| Compound | Space group | System | Functional | Remark | CBM depth below vacuum [eV] |
|---|---|---|---|---|---|
| NbGaO4 | P2/c | (010) surface, 5.6 Å thick film | HISS+SOC | doubtful: the cells may differ in a second way, such as a distortion that only some of them made, so their differences needn't come from the stated change | 3.1 |
| MgCa2O3 | Immm | (100) surface, 9.7 Å thick film | HSE06 | - | 1.4 |
| SnSr2 | Pnma | (001) surface, 15.0 Å thick film | r2SCAN | - | 2.2 |
| BaAg2GeS4 | I222 | (001) surface, 15.9 Å film | HLE17 | - | 4.5 |
| InHgCsCl6 | P312 | (11-20) surface, 10.1 Å thick film | HSE06 | - | 4.0 |
| Cd2Zn2Se3Te | R3m | (11-20) surface, 10.5 Å film | HISS+SOC | - | 3.8 |
| SrLiAs | Pnma | (010) surface, 9.0 Å thick film | PBEsol+D3 | - | 1.5 |
| GaInSe3 | Cc | (010) surface, 6.0 Å thick film | r2SCAN | - | 4.2 |
| ZrHf2S4Se2 | C2 | sheet, 2 layers thick | MGGAC | - | 5.3 |
| Ga2MgGeN4 | I-42m | (100) surface, 6.9 Å thick film | HSE06 | - | 5.8 |
| HgGeS | - | (11-20) film, approximately 9 Å thick | SOGGA | - | 4.3 |
| RbCu2I3 | Pnma | (100) surface, 13.9 Å film | HSE06 | - | 1.9 |
| Sn2Ti2ZrSe10 | C2/m | sheet, 1L nanosheet | LDA | - | 5.6 |
| Al2Se3 | - | (110) film, thickness of about 7 Å, with substitution of the outermost Se by Te | HSE06 | - | 3.6 |
| Mn3Cd2O8 | C2/m | (110) surface, 15.1 Å thick film | r2SCAN | not the ground state | 4.7 |
| InGa3Se3S | - | sheet | HSEsol | - | 3.9 |